DFT results

| compound | system | functional | remark | VBM depth below vacuum [eV] |
|---|---|---|---|---|
| Si2AsP | two-dimensional crystal, in-plane εxx = εyy = +1% | DFT-PBEsol | - | 5.66 |
| BiSb5Te9 | sheet, +2% uniaxial strain along a shortest lattice vector, other dimensions held | DFT-PBE | - | 5.12 |
| mercury zinc iodide HgZnI4 | two-dimensional crystal | DFT-PBEsol | - | 5.94 |
| Mo3Se5S | two-dimensional crystal | PW91 | doubtful | 5.57 |
| GST124 (GeSb2Te4) | two-dimensional crystal, uniaxial strain εxx = +4%, x ∥ shortest lattice vector | DFT-PBE | doubtful | 4.64 |
| HfSe2 | sheet | DFT-PBEsol | - | 5.47 |
| Ga3TeSeS | two-dimensional crystal, in-plane εxx = εyy = +0.75% | PBE0@PBE | - | 6.43 |
| molybdenum tungsten selenide MoW3Se8 | two-dimensional crystal, in-plane εxx = εyy = +1% | DFT-r2SCAN | - | 5.44 |
| HfSSe | sheet, +0.75% biaxial strain in its plane | DFT-PBE | - | 5.86 |
| WSSe | two-dimensional crystal | revPBE | - | 5.27 |
| silver bismuth chloride AgBiCl4 | two-dimensional crystal | PW91 | - | 6.48 |
| tungsten molybdenum telluride WMoTe4 | two-dimensional crystal | DFT-HSE06 | - | 5.11 |